Computed values

Calculations on orthorhombic Sr$_{4}$Ir$_{5}$Sn$_{3}$ (space group #38) (spin polarization neglected) with DFT (r2SCAN) yield a formation energy of -0.40 eV/atom.
Calculations on tetragonal Pt$_{2}$Ag$_{2}$Au$_{5}$In$_{3}$ (space group #123) with DFT (r2SCAN) yield a formation energy of -0.21 eV/atom.
With DFT (r2SCAN), we obtain for tetragonal RbRuO$_{2}$ (space group #122) a formation energy of -1.01 eV/atom.
Calculations on cubic Ba$_{2}$AuAs (space group #225) with r2SCAN+rVV10 yield a formation energy of -1.14 eV/atom.
With r2SCAN+rVV10, we obtain for trigonal Na$_{3}$LaBr$_{6}$ (space group #163) a formation energy of -1.94 eV/atom.
With DFT (r2SCAN), we obtain for hexagonal Ti$_{5}$RuSb$_{3}$ (space group #193) a formation energy of -0.50 eV/atom.
Calculations on rhombohedral NaCuNb$_{2}$S$_{4}$ (space group #166) with DFT (r2SCAN) yield a formation energy of -1.17 eV/atom.
Calculations on CaMg4ZnP4 (space group Pm) with r2SCAN+rVV10 yield a formation energy of -0.88 eV/atom.
Calculations on trigonal ScTiSe$_{2}$ (space group #164) with DFT (r2SCAN) yield a formation energy of -1.53 eV/atom.
With DFT (PBE), we obtain for triclinic La$_{3}$Cr$_{2}$Ta$_{2}$O$_{12}$ (space group #1) a formation energy of -2.86 eV/atom.
Calculations on monoclinic Na$_{2}$Mn$_{3}$S$_{4}$ (space group #8) with r2SCAN+rVV10 yield a formation energy of -1.15 eV/atom.
With DFT (PBE), we obtain for rhombohedral calcium neptunate (CaNpO$_{4}$) (space group #166) a formation energy of -2.93 eV/atom.
Calculations on rhombohedral barium zinc tungstate (Ba$_{2}$ZnWO$_{6}$) (space group #166) with DFT (PBEsol) yield a formation energy of -2.51 eV/atom.
With PBE0, we obtain for tetragonal double perovskite Sr2CdWO6 (space group I4/m) a formation energy of -2.42 eV/atom.
Calculations on full-Heusler Pd$_{2}$MnGe with DFT (r2SCAN) yield a formation energy of -0.42 eV/atom.
Calculations on orthorhombic Rb$_{2}$Pt$_{3}$S$_{4}$ (space group #69) with HSEsol yield a formation energy of -0.89 eV/atom.
With DFT (r2SCAN), we obtain for cubic CsScSiO$_{4}$ (space group #216) a formation energy of -3.08 eV/atom.
With DFT (r2SCAN), we obtain for orthorhombic LaBiTe (space group #62) a formation energy of -1.37 eV/atom.
With r2SCAN+U, we obtain for orthorhombic VBr$_{2}$Cl (space group #70) a formation energy of -1.20 eV/atom.
With hybrid DFT (HSE06), we obtain for Rb3YCl6 (space group R-3c) a formation energy of -2.31 eV/atom.
Calculations on tetragonal SrVN$_{2}$ (space group #129) with DFT (r2SCAN) yield a formation energy of -1.26 eV/atom.
Calculations on orthorhombic CsYbI$_{3}$ (space group #62) with DFT (r2SCAN) yield a formation energy of -1.78 eV/atom.
With DFT (PBE), we obtain for cubic Ce$_{3}$Pd$_{3}$Bi$_{4}$ (space group #220) a formation energy of -0.79 eV/atom.
With DFT (r2SCAN), we obtain for YCo3B2 (space group P6/mmm) (no spin) a formation energy of -0.39 eV/atom.
With hybrid DFT (HSE06), we obtain for Ba2LaOsO6 (space group R-3) a formation energy of -2.49 eV/atom.
Calculations on orthorhombic Ca$_{2}$CoTcO$_{5}$ (space group #62) with DFT (r2SCAN) yield a formation energy of -2.28 eV/atom.
Calculations on CsReC2 (space group Fd-3m) with DFT (PBE) yield a formation energy of 0.44 eV/atom.
Calculations on Na5Co3Mn2O10 (space group C2/m) with r2SCAN+U yield a formation energy of -1.72 eV/atom.
Calculations on orthorhombic NbIrSi (space group #62) with DFT (r2SCAN) yield a formation energy of -0.93 eV/atom.
With DFT (r2SCAN), we obtain for hexagonal LuPtAs (space group #194) a formation energy of -1.23 eV/atom.
With r2SCAN+U, we obtain for rhombohedral cobalt carbonate (CoCO$_{3}$) (space group #167) a formation energy of -1.52 eV/atom. When it is measured, the formation enthalpy is -713 kJ/mol (298 K).
Calculations on monoclinic Li$_{3}$Al$_{2}$(PO$_{4}$)$_{3}$ (space group #5) with DFT (r2SCAN) yield a formation energy of -2.69 eV/atom.